DFT results

DFT (r2SCAN) gives Ag<sub>12</sub>In<sub>3</sub>Bi in Im-3m (under uniaxial strain of -3.6% in the [001] direction, other dimensions fixed) an energy relative to the unstrained structure of 8.408 meV/atom and a uniaxial tensile stress (negative in compression) of -3.902 GPa.
DFT-PBEsol predicts that ordered Ga<sub>1.75</sub>Al<sub>0.25</sub>NP in P3m1 (+2.25% shear deformation between [0001] and [11-20]) has an energy relative to the unstrained structure of 1.220 meV/atom and a shear stress component of 1.122 GPa.